Simulation summary

RaAgAmS3 (space group C2/m) by r²SCAN+rVV10 → heat of formation -1.66 eV per atom